Simulation summary

## SV(11-20) surface [P-6m2, No. 187], slab thickness = 9.3 Å
r2SCAN meta-GGA results
remark: doubtful
specific surface energy: 0.96 J/m^2

## ZrTiSi2O8 [Cm], Ta substituting for Ti, 1 in 4
r2SCAN+D3(BJ)-ATM results
ΔE_sub: 1.40 eV

## Al2BrClS2 [Cm, No. 8], N(S) (site 2 of 2), 1 out of 12
rVV10 results
total magnetic moment per cell: 0.993 Bohr magnetons
maximum spin magnetic moment on a single atom: 0.482 Bohr magnetons

## Bi8Rh3Y4 [P-4m2, No. 115], neutral Rh(Bi) (site 3 of 4), supercell size: 30 atoms, reference: pure elements
r2SCAN meta-GGA results
remark: doubtful
E_f: 2.16 eV

## CdZn6Se7 [R3m], neutral Se vacancy (site 4 of 7), 42-atom cell
r2SCAN meta-GGA results
mean radial displacement of the defect's first coordination shell (positive outward): -0.051 Å
largest displacement magnitude among host-lattice atoms: 0.963 Å

## MoRh2(001) surface [Pnma, No. 62], slab thickness = 12.3 Å
r2SCAN meta-GGA results
WF: 4.28 eV

## NiCu5Al4 [Cm], neutral Al-on-Cu antisite (next to 6 Al, 4 Cu and 2 Ni), 30-atom cell
HSE06 hybrid DFT results
electronic DOS in a window of about ±0.4 eV centered on the Fermi energy: 0.229 states/eV per atom

## Ca2LiNTe [P4/mmm, No. 123], Co(Li), 1 out of 6
PBEsol+SOC results
total magnetic moment per cell: 2.081 Bohr magnetons
maximum spin magnetic moment on a single atom: 1.724 Bohr magnetons
largest absolute orbital contribution to an atom's magnetic moment: 0.051 Bohr magnetons

## BiYZr [P4/nmm, No. 129]
rev-vdW-DF2 results
remark: doubtful: it includes the strain energy of another functional's geometry
formation energy from the elements: -0.61 eV/atom

## GaRu2V2 [Cmcm, No. 63]
r2SCAN meta-GGA results
atomic volume: 13.4 Å³ per atom

## CsHg2GaSe4 [I222]
r2SCAN+SOC results
remark: doubtful: it includes the strain energy of another functional's geometry
formation energy from the elements: -0.72 eV/atom

## InSe3Y [P3m1, No. 156], neutral V(Se) (next to 1 In), calculated in a cell of 35 atoms
r2SCAN+D3(BJ) results
largest displacement magnitude among host-lattice atoms: 1.048 Å

## Ta3NbNi4 [I4mm]
r2SCAN meta-GGA results
atomic volume: 14.3 Å³ per atom

## AgLaPt4 [F-43m, No. 216], Pd(Pt), 1 out of 16
MS0 results
remark: doubtful: it includes the strain energy of another functional's geometry
ΔE_sub: 0.21 eV

## CaHgI2(11-20) surface [R-3m, No. 166], slab thickness = 6.6 Å
WC results
specific surface energy: 0.30 J/m^2

## BiIn3Se(100) surface [P21/m, No. 11], slab thickness = 13.0 Å
PBEsol+D3(BJ) results
WF: 4.46 eV